Simulation summary

| crystal | system | method | remark | result |
|---|---|---|---|---|
| a free-standing (110) film of 8 cation layers cut from polar orthorhombic (Pca21) ZrO2 | polar axis c, with 1 × (O replaced by 2 F) on each face per 37 Å² cell | r2SCAN+rVV10 | not checked against measurements; the k-mesh can miss a band edge | energy from the valence band maximum to the vacuum level (average of both surfaces) 8.14 eV; average electron affinity (EA) of the top and bottom surfaces 3.77 eV; theoretical bandgap energy (counting any surface states) 4.35 eV |
| substrate-free HfO2 film 8 cation layers thick, cut parallel to the (011) plane of the monoclinic P21/c crystal | O → NH substitution, 1 per 37 Å² on each side | r2SCAN+rVV10 | not checked against measurements; sensitive to the arrangement of H; the k-mesh can miss a band edge | energy from the valence band maximum to the vacuum level (average of both surfaces) 6.20 eV; average electron affinity (EA) of the top and bottom surfaces 1.80 eV; theoretical bandgap energy (counting any surface states) 4.40 eV |
| unsupported 5-cation-layer Hf0.5Zr0.5O2 (110) slab cleaved from the tetragonal P42/nmc phase | indexing cell: 3.6 × 3.6 × 5.2 Å, cation order: alternating Hf/Zr planes, adsorbates: none | one-shot HSE06 on r2SCAN+rVV10 orbitals and geometries | not checked against measurements; the film left that phase as it relaxed, and what it became depends on the search; the k-mesh can miss a band edge | IE (higher-E_vac face) 8.23 eV; ionization potential (IP) at the face with the lower vacuum level 8.15 eV; E_EA on the high-vacuum-level side of the film 2.96 eV; electron affinity E_ea of the termination with the lower vacuum energy 2.89 eV; theoretical bandgap energy (counting any surface states) 5.26 eV |
| free-standing (210)-cut slab of Pbca TiO2 (brookite) containing 5 layers of metal atoms | indices defined for lattice constants 9.2, 5.4, 5.1 Å, nothing adsorbed | one-shot HSE06 on r2SCAN+rVV10 orbitals and geometries | this method missed its lab check; the k-mesh can miss a band edge | ionisation energy from the bulk band edge (mean of both faces) 8.23 eV |